A vacancy on the As sublattice in cubic GaAs (total spin moment of 0 μB in the +3 charge state and 1 μB in the +2 charge state) was studied in HSE06 + one-dimensional multiphonon theory (remark: one charge is never the lowest (negative U); depends on where the coupling is taken; such values missed their lab check badly, and real capture can be far faster), where its direct multiphonon capture cross-section at 300 K (hole capture at charge +2) equals 1.2e-18 cm², its direct multiphonon capture cross-section at 150 K (hole capture at charge +2) equals 2.4e-19 cm², its direct multiphonon capture cross-section at 450 K (hole capture at charge +2) equals 2e-18 cm², its direct multiphonon capture coefficient at 300 K (hole capture at charge +2) equals 1.8e-11 cm³/s and its activation energy of the capture cross-section near 300 K (hole capture at charge +2) equals 0.04 eV. Within transition-state theory on optB88-vdW//r²SCAN+rVV10, the reaction EtSH → SEt* + H* (by S-H scission, opening one of the surface's Si-O bonds; EtSH = ethanethiol) on amorphous SiO2 surface with an OH density of 4.1 nm⁻² (surface cell area 1.45 nm², p = 10 Pa) (remark: r2SCAN+rVV10 missed its lab check on sticking probabilities; a lower path may exist; one patch of a glass that a learned potential made; the slab has a lower form; with estimated vibrations) is found to have a log10 of the rate constant of the reaction from the adsorbed state in s⁻¹ (250 °C) of -6.4.